With r2SCAN+rVV10, we obtain for Ba₂AlS₄(1 0 0) [P-1] (top layer S, then AlS, from the bulk band edges) a CBM depth below vacuum of 3.1 eV.

With HSE06 hybrid DFT, we obtain for anti-bixbyite Zn₃N₂(1 0 0) (top layer half a layer of Zn, then half a layer of N, half a layer of N, half a layer of N, half a layer of Zn and 2 Zn, from the bulk band edges) a CBM depth below vacuum of 3.5 eV.

With HSE06 hybrid DFT, we obtain for AgNiF₃(0 0 1) [Cmcm] (top layer F, then Ni, from the bulk band edges) a CBM depth below vacuum of 4.1 eV.

Calculations on the (01-12) surface of C12H24INaO6 [R-3] (ending in H over H, H (out of HC), HC2O (out of H2C2O), O, H, HC (out of H3C) and H, from the bulk band edges) with HSE06 hybrid DFT yield a CBM depth below vacuum of -0.4 eV.

With HSE06 hybrid DFT, we obtain for the (100) surface of SrGa2O4 [P21/c] (ending in half a plane of O over half a plane of Sr, half a plane of O and O, from the bulk band edges) a CBM depth below vacuum of 1.8 eV.

Calculations on the (10-11) surface of Ba4ZrO6 [R-3c] (ending in O over Ba, from the bulk band edges) with HSE06 hybrid DFT yield a CBM depth below vacuum of -0.6 eV.

Calculations on Cd₂Ge₂As₃P(1 1 -1) [C2] (top layer As, then CdGe, from the bulk band edges) with r2SCAN+rVV10 yield a CBM depth below vacuum of 4.7 eV.

With HSE06 hybrid DFT, we obtain for Na₂Ir(OH)₆(0 1 0) [P-1] (top layer H, then O, from the bulk band edges) a CBM depth below vacuum of 2.7 eV.

Calculations on V₃O₅(0 0 1) [P2/c] (top layer 2 O, then 2 O and 2 V, from the bulk band edges) with r2SCAN+U yield a CBM depth below vacuum of 5.0 eV.

Calculations on the (110) surface of YBO2Se [Cmc21] (ending in Se over Y, from the bulk band edges) with HSE06 hybrid DFT yield a CBM depth below vacuum of 2.6 eV.

Calculations on the (110) surface of Tb3Si2S8I [C2/c] (ending in I over Tb, from the bulk band edges) with HSE06 hybrid DFT (remark: 4f levels left out) yield a CBM depth below vacuum of 3.6 eV.

Calculations on the (001) surface of GeSb4S7 [P21/m] (ending in S over Ge, from the bulk band edges) with HSE06 hybrid DFT yield a CBM depth below vacuum of 4.2 eV.